First-principles data

Formula  Symmetry  System  Method  Result
NiSi2 (nickel disilicide)  -  B-steps, running along a close-packed direction with triangular microfacets, on the (111) surface, fluorite structure, unreconstructed, terrace ending in a whole Si-Ni-Si layer, one layer high, from the vicinal (110) surface with terraces 4.4 Å wide, second lowest-energy edge termination in PBEsol at midway chemical potentials, whose least coordinated atom is Ni with 4 neighbours, with 1 fewer Si atom per period than the crystal and its terraces would have  DFT-PBEsol  reduction in step energy per period due to relaxation 186 meV; broken-bond count per step-edge repeat length (terrace contribution subtracted, neighbour cut-off 2.80 Å) 5.33; repeat distance along the step 3.81 Å; height of the surface step 3.11 Å
TiN  Fm-3m  step along [011] on the (100) surface, unreconstructed, one layer high, from the vicinal (7 -1 1) surface with terraces 10.4 Å wide, second lowest-energy edge termination in PBEsol at midway chemical potentials, whose least coordinated atom is Ti with 3 neighbours, with 0.5 fewer N atoms per period than the crystal and its terraces would have  DFT-PBEsol  reduction in step energy per period due to relaxation 249 meV; broken-bond count per step-edge repeat length (terrace contribution subtracted, neighbour cut-off 2.53 Å) 2; repeat distance along the step 2.98 Å; height of the surface step 2.11 Å